{"compound": "Ti2F13", "space_group": "P-1", "method": "r²SCAN+rVV10", "⟨V_Bader⟩(Ti) [Å3]": 6.8, "⟨V_Bader⟩(F) [Å3]": 14.4}
{"compound": "ZrNi2Ga5", "space_group": "I4/mmm", "method": "r2SCAN", "⟨V_Bader⟩(Zr) [Å3]": 14.8, "⟨V_Bader⟩(Ni) [Å3]": 12.5, "⟨V_Bader⟩(Ga) [Å3]": 15.3}
{"compound": "MgPuO4", "space_group": "P21/c", "method": "r²SCAN+U", "⟨V_Bader⟩(Mg) [Å3]": 4.9, "⟨V_Bader⟩(Pu) [Å3]": 13.8, "⟨V_Bader⟩(O) [Å3]": 14.6}
{"compound": "Gd6Al2SiS14", "space_group": "P3", "method": "r2SCAN", "⟨V_Bader⟩(Gd) [Å3]": 16.6, "⟨V_Bader⟩(Al) [Å3]": 4.8, "⟨V_Bader⟩(Si) [Å3]": 5.4, "⟨V_Bader⟩(S) [Å3]": 26.9}
{"compound": "La5InAl4", "space_group": "P4/mmm", "method": "r2SCAN", "⟨V_Bader⟩(La) [Å3]": 25.6, "⟨V_Bader⟩(In) [Å3]": 34.4, "⟨V_Bader⟩(Al) [Å3]": 30.4}
{"compound": "Nb3WIr4", "space_group": "Pmmm", "method": "r2SCAN", "⟨V_Bader⟩(Nb) [Å3]": 12.4, "⟨V_Bader⟩(W) [Å3]": 14.0, "⟨V_Bader⟩(Ir) [Å3]": 18.4}
{"compound": "Sr2MgCu2", "space_group": "Immm", "method": "r2SCAN", "⟨V_Bader⟩(Sr) [Å3]": 22.4, "⟨V_Bader⟩(Mg) [Å3]": 20.7, "⟨V_Bader⟩(Cu) [Å3]": 33.6}
{"compound": "RbNaPdSb2", "space_group": "Cmcm", "method": "r²SCAN+rVV10", "⟨V_Bader⟩(Rb) [Å3]": 31.9, "⟨V_Bader⟩(Na) [Å3]": 10.5, "⟨V_Bader⟩(Pd) [Å3]": 23.2, "⟨V_Bader⟩(Sb) [Å3]": 42.1}
{"compound": "Al2AmCmO6", "space_group": "Imm2", "method": "r2SCAN", "⟨V_Bader⟩(Al) [Å3]": 3.1, "⟨V_Bader⟩(Am) [Å3]": 16.0, "mean Bader volume per curium atom [Å3]": 15.7, "⟨V_Bader⟩(O) [Å3]": 11.3}
{"compound": "BaGa2As2", "space_group": "P21/c", "method": "r²SCAN+rVV10", "⟨V_Bader⟩(Ba) [Å3]": 27.7, "⟨V_Bader⟩(Ga) [Å3]": 18.1, "⟨V_Bader⟩(As) [Å3]": 31.7}
{"compound": "V3Se4", "space_group": "P63/m", "method": "r2SCAN", "⟨V_Bader⟩(V) [Å3]": 10.7, "⟨V_Bader⟩(Se) [Å3]": 27.5}
{"compound": "Sc8AsSe3S4", "space_group": "R-3m", "method": "r2SCAN", "⟨V_Bader⟩(Sc) [Å3]": 11.1, "⟨V_Bader⟩(As) [Å3]": 29.0, "⟨V_Bader⟩(Se) [Å3]": 28.7, "⟨V_Bader⟩(S) [Å3]": 25.1}
{"compound": "Y4PBr6", "space_group": "Pbam", "method": "r²SCAN+rVV10", "⟨V_Bader⟩(Y) [Å3]": 15.9, "⟨V_Bader⟩(P) [Å3]": 30.6, "⟨V_Bader⟩(Br) [Å3]": 37.2}
{"compound": "MgHfZrIn", "space_group": "P4/nmm", "method": "r2SCAN", "⟨V_Bader⟩(Mg) [Å3]": 8.8, "⟨V_Bader⟩(Hf) [Å3]": 20.2, "⟨V_Bader⟩(Zr) [Å3]": 24.9, "⟨V_Bader⟩(In) [Å3]": 34.1}
{"compound": "TaW", "space_group": "C2/m", "method": "r2SCAN", "⟨V_Bader⟩(Ta) [Å3]": 15.8, "⟨V_Bader⟩(W) [Å3]": 17.9}
{"compound": "Zr2RuPtBi2", "space_group": "I-42d", "method": "r2SCAN", "⟨V_Bader⟩(Zr) [Å3]": 15.7, "⟨V_Bader⟩(Ru) [Å3]": 22.9, "⟨V_Bader⟩(Pt) [Å3]": 26.0, "⟨V_Bader⟩(Bi) [Å3]": 27.1}